{"formula": "chalcopyrite Sb₂SiZn(101) surface", "xc": "r2SCAN+rVV10", "remark": "may be polar", "surface energy [J m⁻²]": 0.8}
{"formula": "CoGa₅Tb", "sg": "P4/mmm", "xc": "r2SCAN with the coupling to phonons", "linear specific heat coefficient γel (r2SCAN, incl. any SOC correction) [mJ/(mol K²)]": 5.41}
{"formula": "antifluorite Li₂Se", "sg": "Fm-3m", "xc": "DFT (r2SCAN)", "formation energy per atom [eV atom⁻¹]": -1.4, "lab value": "formation enthalpy = -420.1 kJ/mol (298 K)"}
{"formula": "Li₂O₁₁Ta₄", "sg": "R-3c", "xc": "DFT (r2SCAN)", "average volume per atom [Å³ per atom]": 12}
{"formula": "Mg2B", "sg": "R-3m", "xc": "DFT (r2SCAN)", "ρ [g/cm3]": 2.09, "ΔE vs. competing phases [meV per atom]": 19, "energy of cohesion [eV atom⁻¹]": 3.27, "total DOS at the Fermi energy [per eV per atom]": 0.28}
{"formula": "Au₃Ba₃Pd₂", "sg": "Cmcm", "xc": "DFT-PBEsol", "average volume per atom [Å³ per atom]": 28}
{"formula": "Li2CdSnTe4", "sg": "I-4", "xc": "hybrid DFT (HSE06)", "theoretical band gap [eV]": 1.8}
{"formula": "Ge₂W", "sg": "Pnma", "xc": "DFT (r2SCAN)", "bulk modulus B0 [GPa]": 185}
{"formula": "Ba4CaMg3", "sg": "Pmmm", "xc": "DFT (r2SCAN)", "London magnetic penetration depth of the defect-free crystal (r2SCAN plus any SOC correction) [nm]": 90, "clean-limit coherence length (r2SCAN, with any SOC correction) [nm]": 2599, "r2SCAN λ⟨ω²⟩ with spin-orbit correction where applied [meV²]": 38, "logarithmic average phonon frequency ω_log in r2SCAN, including any spin-orbit correction [meV]": 7.0, "defect-free depairing current density jdp [MA/cm²]": 0.48}
{"formula": "L21 FeRu₂Sn(110) surface", "xc": "DFT (r2SCAN)", "WF [eV]": 4.5}
{"formula": "CaFe2O4-type BaGd₂O₄", "xc": "hybrid DFT (HSE06)", "theoretical band gap [eV]": 4.7}
{"formula": "S₅Sn₄(301) surface", "sg": "I4/m", "xc": "r2SCAN+rVV10", "WF [eV]": 4.6}
{"formula": "CuNdTe₂(11-1) surface", "sg": "P2₁/c", "xc": "DFT (r2SCAN)", "remark": "4f levels left out", "ionization potential [eV]": 5.0}
{"formula": "CuTeY₂", "sg": "Cmcm", "xc": "r2SCAN+rVV10", "formation energy per atom [eV atom⁻¹]": -0.9}
{"formula": "Ba₃O₇Ta₂", "sg": "I4/mmm", "xc": "DFT (r2SCAN)", "average volume per atom [Å³ per atom]": 15}
{"formula": "double perovskite Ba₂O₆ReY(210) surface", "xc": "DFT (r2SCAN)", "surface energy [J m⁻²]": 1.3}